Calculated properties

| Compound | Space group | System | Functional | Remark | Result |
|---|---|---|---|---|---|
| CeCu3B2 | P6/mmm | - | PBEsol | - | density 8.197 g cm⁻³; average nearest-neighbor distance 2.230 Å; cell parameter a 5.381 Å; lattice parameter c 2.846 Å; mean distance between the copper site and the 4 closest atoms 2.107 Å |
| Nb2SnVS8 | Pmm2 | - | r²SCAN+D3(BJ) | - | density 4.208 g cm⁻³; average nearest-neighbor distance 2.463 Å; cell parameter a 3.378 Å; unit-cell parameter b 12.17 Å; lattice parameter c 5.875 Å; mean distance between the tin site and the 6 closest atoms 2.575 Å |
| Mg3Pt3Al2 | Immm | - | r2SCAN | - | density 9.462 g cm⁻³; average nearest-neighbor distance 2.630 Å; cell parameter a 3.875 Å; unit-cell parameter b 4.066 Å; lattice parameter c 15.86 Å; mean distance between the aluminum site and the 12 closest atoms 2.761 Å |
| CuGa2PSe2 | I-4m2 | - | r2SCAN | - | density 5.099 g cm⁻³; average nearest-neighbor distance 2.379 Å; cell parameter a 3.898 Å; lattice parameter c 16.80 Å; mean distance between the gallium site and the 4 closest atoms 2.403 Å |
| Rb2I3Br | C2/m | - | PBEsol | - | density 3.195 g cm⁻³; average nearest-neighbor distance 3.186 Å; cell parameter a 10.08 Å; unit-cell parameter b 5.475 Å; lattice parameter c 12.77 Å; lattice angle β of the conventional cell 111.3 ° |
| MoFe4Au | F-43m | +1% biaxial strain in the (001) plane | PBEsol | doubtful | density 11.56 g cm⁻³; average nearest-neighbor distance 2.477 Å; minimum first-shell distance around Au 2.744 Å; longest Au bond length in the first coordination shell 2.889 Å; lattice strain Δd/d_0 of the (001) planes -0.910 % |
| Pb5ZnSe5Te | P3 | - | r2SCAN | - | density 6.403 g cm⁻³; average nearest-neighbor distance 2.775 Å; cell parameter a 8.834 Å; lattice parameter c 6.232 Å; mean distance between the lead site and the 4 closest atoms 3.029 Å |
| Sc2SbSe | R-3m | - | r2SCAN | - | density 5.260 g cm⁻³; average nearest-neighbor distance 2.817 Å; cell parameter a 4.008 Å; lattice parameter c 19.79 Å; mean distance between the selenium site and the 6 closest atoms 2.791 Å |
| TiInSn | Cmcm | - | r2SCAN | - | density 7.506 g cm⁻³; average nearest-neighbor distance 2.898 Å; cell parameter a 4.074 Å; unit-cell parameter b 14.91 Å; lattice parameter c 4.099 Å; mean distance between the titanium site and the 12 closest atoms 3.101 Å |
| PtCo3 | Imm2 | - | PBEsol | - | density 13.17 g cm⁻³; average nearest-neighbor distance 2.500 Å; cell parameter a 2.598 Å; unit-cell parameter b 8.201 Å; lattice parameter c 4.403 Å; mean distance between the platinum site and the 12 closest atoms 2.556 Å |
| Sc2MnCuAl4 | Amm2 | - | PBEsol | - | density 4.041 g cm⁻³; average nearest-neighbor distance 2.538 Å; cell parameter a 6.749 Å; unit-cell parameter b 4.010 Å; lattice parameter c 9.604 Å; mean distance between the aluminum site and the 12 closest atoms 2.849 Å |
| SrCa2In2As4 | P1 | Cm order | PBEsol | - | density 4.676 g cm⁻³; average nearest-neighbor distance 2.725 Å |